Crystal	Symmetry	Case	Functional	Remark	Relative energy vs. C2/m ordering [meV atom⁻¹]
Sc2GeSe4	P-1	-	PBEsol	-	7.847
HfTa₂AlC₄	P1, #1	-	rMS-RPBEl	doubtful: it includes the strain energy of another functional's geometry	-4.840
V₂MoSe₆	P1, #1	P1 order	BEEF-vdW	doubtful: it includes the strain energy of another functional's geometry	4.560
TaNbCN	P2₁/m, #11	-	MS-PBEl	doubtful: it includes the strain energy of another functional's geometry	-1.954